Computed values

TiSnAs2S2 in Imm2 by PBE => ρ_calc 5.173 g/cm^3, mean nearest-neighbor separation 2.533 Å, a 3.422 Å, lattice constant b 5.230 Å, average distance from the S site to its first coordination shell 3.003 Å